Computed values

compound	space group	system	method	remark	result
SnSi2Ge3(100) surface	Pmn2_1	6.2 Å film, hydrogen-capped	PBE	-	ionization energy 4.75 eV
Cu3Ni2(001) surface	Immm	6.2 Å film	PBEsol	-	mean distance to the nearest neighbour 2.443 Å; distance between the film's outermost nuclei 4.865 Å; shortest distance between two atoms 2.432 Å
2H-CuGaO2	P63/mmc	neutral Ga vacancy, under -1% of biaxial strain in the (0001) plane, 32-atom cell, from the pure elements	rSCAN	doubtful: it includes the strain energy of another functional's geometry	formation energy 7.93 eV
Ni3Fe2	-	(001)-oriented slab, about 13 Å thick ({110} on the underlying cubic axes), with Pt for the outermost Ni	PBE	-	mean distance to the nearest neighbour 2.501 Å; height between the outermost atoms 11.64 Å; distance from a replaced site to the nearest atom of the rest of the film 2.581 Å